First-principles data

| Crystal | Case | Functional | Remark | Core-level Cu 2p3/2 binding energy (from the Fermi level, calibrated to one measured line) [eV] | Core-level Cu 2p3/2 binding-energy shift (relative to the substrate's own line) [eV] |
|---|---|---|---|---|---|
| bare Cu(111) slab | surface Cu atom (bonded to 9 Cu, and to N of the adsorbate; 0.1 Å above the adsorbate-free surface's top heavy atom; one of 2 alike) beside intact adsorbed NF2, adsorbate coverage of 1.14 per nm² | PBEsol ΔSCF on r2SCAN+rVV10 geometries | its lab check passed, but had no case like this | 932.71 | -0.10 |